{"formula": "(100)-oriented tetragonal SrNi2Sb2 surface", "sg": "P4/nmm", "case": "4.5 Å thick film", "xc": "DFT-LDA", "electronic density of states near the Fermi level (within about 0.2 eV) [states/eV per atom]": 0.824}
{"formula": "MgAl2B6", "case": "thin (10-10)-oriented layer, ~14 Å slab cut parallel to the {11-20} planes of the hexagonal parent structure", "xc": "DFT-LDA", "electronic density of states near the Fermi level (within about 0.2 eV) [states/eV per atom]": 0.155}
{"formula": "cubic CuZnBi", "sg": "F-43m", "xc": "r²SCAN+SOC", "electronic density of states near the Fermi level (within about 0.2 eV) [states/eV per atom]": 0.273, "mean carrier speed at the Fermi energy [10⁵ m/s]": 9.827}
{"formula": "(0001)-oriented hexagonal Mg2Ga surface", "sg": "P6_3/mmc", "case": "7.2 Å thick film", "xc": "HSE06 hybrid DFT", "remark": "doubtful", "electronic density of states near the Fermi level (within about 0.2 eV) [states/eV per atom]": 0.442}
{"formula": "(10-10)-oriented hexagonal Mg3Y3Au2Ga surface", "sg": "P-62m", "case": "19.7 Å thick film", "xc": "r²SCAN+SOC", "remark": "doubtful", "electronic density of states near the Fermi level (within about 0.2 eV) [states/eV per atom]": 0.637}
{"formula": "(010)-oriented orthorhombic Pd3As2 surface", "sg": "Ibam", "case": "5.1 Å thick film", "xc": "r2SCAN meta-GGA", "electronic density of states near the Fermi level (within about 0.2 eV) [states/eV per atom]": 0.522}
{"formula": "rhombohedral Rh2ZnSn4", "sg": "R-3m", "xc": "HSE12s", "electronic density of states near the Fermi level (within about 0.2 eV) [states/eV per atom]": 0.330}
{"formula": "(0001)-oriented hexagonal Co surface", "sg": "P6/mmm", "case": "3.2 Å thick film", "xc": "HISS", "remark": "doubtful: the cells may be in different spin or electronic states, so their differences needn't come from the stated change", "electronic density of states near the Fermi level (within about 0.2 eV) [states/eV per atom]": 0.262, "spin polarization near EF [%]": 6.16, "highest spin moment of any atom [μB]": 2.002}
{"formula": "LaFeAl4", "sg": "Pmma", "case": "(001) surface, 20.7 Å film", "xc": "HSE06 hybrid DFT", "electronic density of states near the Fermi level (within about 0.2 eV) [states/eV per atom]": 0.414}
{"formula": "(010)-oriented orthorhombic Ti4In surface", "sg": "Immm", "case": "7.8 Å thick film", "xc": "r2SCAN meta-GGA", "electronic density of states near the Fermi level (within about 0.2 eV) [states/eV per atom]": 1.683}
{"formula": "MgZr3Pt2PdAl2", "sg": "Amm2", "case": "(010) surface, 6.2 Å film", "xc": "DFT (PBEsol)", "remark": "doubtful", "electronic density of states near the Fermi level (within about 0.2 eV) [states/eV per atom]": 1.085}
{"formula": "(010)-oriented orthorhombic YScGe2 surface", "sg": "Pmc2_1", "case": "16.7 Å thick film", "xc": "HSE06 hybrid DFT", "electronic density of states near the Fermi level (within about 0.2 eV) [states/eV per atom]": 0.454}